Calculated properties

Formula & Symmetry & System & Method & Remark & Result \\
\hline
hydroxylated m-ZrO2(-111) slab with 4.5 bridge-bonded OH per nm² of surface & - & N atom (bonded to 2 C and Zr, and to Zr of the surface; one of 2 alike) of intact adsorbed Zr(NMe2)4, θ = 0.75 nm⁻² & r2SCAN on r2SCAN+rVV10 geometries & a bond of the surface opens & ground-state Bader charge of N -1.30 e; final-state partial charge on N from Bader analysis, including the charge of the core hole -1.21 e; change in adsorbate Bader electron population from the ground state to the core-hole state (overestimates electron transfer) 0.20; range (max − min) of N 1s shifts over like atoms in the initial-state approximation 0.05 eV \\
AlN & - & nearest-neighbor Ge_{Al}–S_{N} pair, net charge -2 e & r2SCAN meta-GGA & - & Bader atomic charge at a single N site (distance to defect centre: 3.2 Å) -2.42 e; Bader atomic charge at a single Al site (distance to defect centre: 3.3 Å) 2.40 e; average Bader charge of 2 Al atoms 3.4 Å from the defect center 2.41 e; average Bader charge of 2 Al atoms 3.5 Å from the defect center 2.41 e; Bader atomic charge at a single Al site (distance to defect centre: 3.6 Å) 2.41 e; Bader atomic charge at a single N site (distance to defect centre: 3.7 Å) -2.42 e \\
MgO & Fm-3m & B on Mg's site next to N on O's site, charge 0, atom: N with 1 B at 1.41 Å and 5 Mg at 2.12 to 2.28 Å, part of the defect & r2SCAN meta-GGA & - & ground-state Bader charge of N -2.29 e \\
hydroxylated (010) face of beta-Ga2O3 bearing 5.8 terminal and 5.8 bridging OH groups per square nanometer & - & N atom (in C9H17N2Zr; bonded to 2 C and Zr) of the adsorbed product of the step O-H* + ZrCp(NMe2)3 → O-Zr(C5H5)(NMe2)2* + HNMe2, θ = 0.73 nm⁻² & r2SCAN on r2SCAN+rVV10 geometries & the product may have lower forms & ground-state Bader charge of N -1.26 e; final-state partial charge on N from Bader analysis, including the charge of the core hole -1.20 e; change in adsorbate Bader electron population from the ground state to the core-hole state (overestimates electron transfer) 0.17 \\